First-principles data

When the band of the symmetric N-H stretch of weakly hydrogen-bonded NH2 bonded to Si (one mode per cell) at the reacting site before the step N-H* + SiMe3(NMe2) → N-SiMe3* + HNMe2 on amorphous Si3N4 with 4.3 NH2 and 4.3 NH per nm² (1.2 nm² cell) is calculated with r2SCAN+rVV10 (remark: such values missed their lab check in r2SCAN+rVV10; one small patch, and a learned potential made the glass; rough for a hydrogen-bonded group), the ν_anh (Morse estimate) is 3282 cm^-1.